First-principles data

At the r2SCAN+rVV10 level, a substitutional vanadium impurity at the germanium site in Ge₄Se₃S in P-1 (ordered alloy, host site 2i (neighbors: 1 × S, 2 × Se, ⟨d⟩ = 2.53 Å)) shows a shortest V–S bond length, q = +1 of 2.41 Å, a V off-site displacement, q = +1 of 0.68 Å, a shortest V–S bond length, q = 0 of 2.46 Å and a V off-site displacement, q = 0 of 0.74 Å.